Formula & Symmetry & System & Theory & Remark & ΔE (true interstitial − most stable form, on a host atom's site) [eV] \\
\hline
Ta$_{5}$N$_{6}$ & P6$_{3}$/mcm, No. 193 & interstitial hafnium diffusion & r2SCAN & not checked against measurements; the ideal crystal is unstable in this method & 0.38 \\
niobium nitride (NbN) & P$\bar{6}$m2, No. 187 & interstitial antimony diffusion & RPBE on r2SCAN geometries & not checked against measurements & 1.92 \\
dinickel silicide (Ni$_{2}$Si) & Pnma, No. 62 & interstitial gallium diffusion, axes b < a < c & r2SCAN & not checked against measurements & 0.99 \\